First-principles data

We ran DFT-PBEsol on AuPtIrTi (Pmmm, #47) and found that its bulk modulus is 256 GPa.
We ran DFT-PBEsol on InZrY2O (P4/mmm, #123) and found that its bulk modulus is 102 GPa.
When SnCuHf2 (P4/mmm, #123) is calculated with SevenNet-l3i5 (machine-learned potential), the bulk modulus is 111 GPa.
We ran PET-OMat-S+D3(BJ) (machine-learned potential) on Cd4S2SeTe (P3m1) and found that its bulk modulus is 50 GPa.
When Ni2Co2FeMn3 (C222, #21) is calculated with MEAM (force field), the bulk modulus is 171 GPa.
We ran DFT-PBEsol on AlTiC2 (P4/mmm, #123) and found that its bulk modulus is 226 GPa.
We ran PET-OMat-S (machine-learned potential) on NiTiZr (P4/nmm, #129) and found that its bulk modulus is 122 GPa.
When L10 CuPd is calculated with DFT-r2SCAN, the bulk modulus is 174 GPa.
When In2BaSe4 (I422, #97) is calculated with MACE-MPA-0 (machine-learned potential), the bulk modulus is 22 GPa.
When Mn8N (Fm-3m, #225) is calculated with DFT-PBEsol (remark: doubtful), the bulk modulus is 234 GPa.
When ZnLi2SiSe2S2 (C2, #5) is calculated with DFT-PBEsol, the bulk modulus is 43 GPa.
We ran PET-OMAD-S (machine-learned potential) on GaAl2Zr (P4/mmm, #123) and found that its bulk modulus is 94 GPa.
We ran DFT-PBEsol on Al4Co5Ge (P4/mmm, #123) and found that its bulk modulus is 192 GPa.
When Cs5H3F2 (C2/m, #12) is calculated with DFT-PBEsol, the bulk modulus is 15 GPa.
We ran PET-MAD-S 1.6 (machine-learned potential) on La3O4Br (P4/mmm, #123) and found that its bulk modulus is 61 GPa.
When RuCoNiAl3 (P3m1) is calculated with PET-OMat-S (machine-learned potential), the bulk modulus is 178 GPa.
We ran SevenNet-0+D3(BJ) (machine-learned potential) on Ga2InAlS4Se2 (P1, #1) and found that its bulk modulus is 34 GPa.
We ran DFT-HSE06 on In2YS3 (P-3m1, #164) and found that its bulk modulus is 48 GPa.
When Al3InAsSb3 (Amm2, #38) is calculated with DFT-PBEsol, the bulk modulus is 54 GPa.
When InCdTlI5Br (P1, #1) is calculated with MACE-MPA-0 (machine-learned potential), the bulk modulus is 12 GPa.
We ran DFT-HSE06 on Au3AgY2Mg2 (I4mm, #107) and found that its bulk modulus is 74 GPa.
When Ge2TeS2 (Cc, #9) is calculated with DFT-PBEsol, the bulk modulus is 8 GPa.
We ran DFT-PBEsol on GaAg2Ti3 (P4/mmm, #123) and found that its bulk modulus is 129 GPa.
We ran PET-OMAD-S (machine-learned potential) on AlSc2YN4 (Pmmm, #47) and found that its bulk modulus is 196 GPa.